DFT (r2SCAN) gives a neutral lead-on-sulfur antisite defect (PbS) in monoclinic Cs₂Pb₂STe₂ in No. 12 (calculated in a cell of 28 atoms) an average outward displacement of the defect's nearest neighbors of 0.376 Å and a largest host-atom relaxation distance of 0.430 Å.